Task: estimate the DD-RSH-CAM result for a titanium atom occupying a gallium lattice site in ordered Ga0.5Al0.5Sb in P-4m2, no. 115 (an ordered alloy) (remark: spin-orbit coupling matters here, and is left out; less sure for a partly filled d or f shell; this method missed its lab check).
Answer: (−1/0) thermodynamic transition level above the valence band edge 0.59 eV and (−1/0) thermodynamic transition level below the conduction band edge 0.57 eV

Task: estimate the RPBE on r2SCAN geometries result for a zirconium atom occupying a silicon lattice site in Ni2Si in Pnma, no. 62 (remark: not checked against measurements).
Answer: Zr impurity formation energy, referenced to bulk Zr and bulk Si 1.11 eV

Q: What does PBEsol give for a single titanium adatom at an A-type step, with its square microfacet, on Re(0001) (remark: the same calculation in r2SCAN+rVV10 missed its lab check on metal adatoms)?
A: The E_ads at the step foot (vs. free atom, negative = bound) is -7.024 eV.

Q: What does TASK give for H interstitial near the interface between Al2O3 and In-terminated InP(001) (0.3 Å into the InP from interface 2, the lower cation-terminated (001) face of InP against Al2O3, bonded to 1 O at charge +1, bonded to 1 O at charge -1) (remark: one site in one model; includes a wider rearrangement of the stack; the H stays a proton, with its electrons on the stack's own atoms; the same calculation in HSE06 missed its lab check)?
A: The ε(+1/0) − E_VBM, InP is 1.55 eV.

Q: What does LDA give for polar orthorhombic Hf0.5Zr0.5O2 with Ti substituting for 12.5% of the cations ((111) film at +2% biaxial strain, one quasi-random Hf14Zr14Ti4O64 cell, single domain, axis 1 the long one and 3 along the polarization as counted from fluorite) (remark: not checked against measurements)?
A: The stiffness tensor element c44 is 78 GPa, the stiffness tensor element c55 is 59 GPa and the stiffness tensor element c66 is 110 GPa.

Q: What does PBEsol give for the band of the Si-O stretch of O bonded to Al and Si (mixed with the Al-O stretch of O bonded to Al and Si; one mode per cell) at the reacting site after the step O-H* + SiMe3(NMe2) → O-SiMe3* + HNMe2 on AlN(10-10) with 1 ML OH atop surface Al and 1 ML H atop surface N (one per site) (0.9 nm² cell) (remark: the product may have lower forms)?
A: The ν̃_harm is 1004 cm^-1.

Task: estimate the r2SCAN result for an In atom (bonded to 5 O; 3.29 Å from the defect) at an O vacancy holding one H (charge +1; as H on metal; the missing O was bonded to 2 Ga; nearest metals Ga at 1.8 Å, Ga at 2.0 Å, Ga at 2.7 Å, In at 3.3 Å and In at 3.6 Å) in amorphous In-Ga-O with In:Ga = 1:2 (remark: such values missed their lab check, which had only other elements; a learned potential made the glass).
Answer: ¹¹⁵In quadrupolar coupling constant C_Q 254 MHz and electric field gradient asymmetry parameter 0.66

Task: estimate the RPBE at r2SCAN's lattice result for an yttrium–oxygen defect pair (Y_La–O_i) in hexagonal La2O3 (charge 0, at a 6-fold site of O, C1 symmetry).
Answer: O–O bond length at the defect 1.471 Å

Task: estimate the r2SCAN+rVV10 result for a Br atom (bonded to Ti of the surface; accepting an H bond from O) of reacted HBr (split into Br (on Ti) and H (on O)) on chlorinated rutile TiO2(110), with 2.6 terminal Cl and 2.6 bridging Cl per nm² (coverage 0.87 per nm²) (remark: other products may be lower).
Answer: adsorbate–surface Br–Ti bond length 2.46 Å, H-to-acceptor distance in the hydrogen bond received from oxygen 2.36 Å and vertical distance above the highest heavy atom of the adsorbate-free surface 0.1 Å

Task: estimate the r2SCAN result for an O atom (bonded to 3 In; to 4 In without the defect; 3.71 Å from the defect) at an O vacancy (charge +2; the missing O was bonded to 4 In; nearest metals In at 2.2 Å, In at 2.2 Å, In at 2.4 Å, In at 2.4 Å and In at 3.0 Å) in amorphous In-Zn-O with In:Zn = 5:1 (remark: not checked against measurements; a learned potential made the glass; without the cell's charged background, about 0.2 eV higher per unit of positive charge; with the core hole its sign may differ).
Answer: O 1s BE shift (initial state only) vs. mean O BE of the defect-free film 0.11 eV and O 1s binding energy shift in the initial-state approximation, relative to the same atom without the defect 0.00 eV

Q: What does r2SCAN on r2SCAN+rVV10 geometries give for a C atom (in C5H7O2; bonded to O and 2 C; one of 2 alike) of reacted acetylacetone (enol) (split into C5H7O2 (on Zr) and H (on O)) on bare m-ZrO2(001) surface (coverage 0.93 per nm²) (remark: the surface is metastable, as it has a lower form; other products may be lower; less sure, as electrons probably drifted into a level that the hole pulls down)?
A: The Bader charge of C with the core hole (hole charge included) is -0.41 e and the Bader electron gain ΔN of the adsorbate in response to core ionization (overestimates the transferred charge) is 0.24.

Q: What does RPBE//rev-vdW-DF2 give for breakdown of CCHC(CC)CC already adsorbed on Al/Ru-terminated RuAl(110) into CCHCCC* and C2*?
A: The forward barrier E_a,fwd, referenced to the adsorbed reactant is 1.16 eV.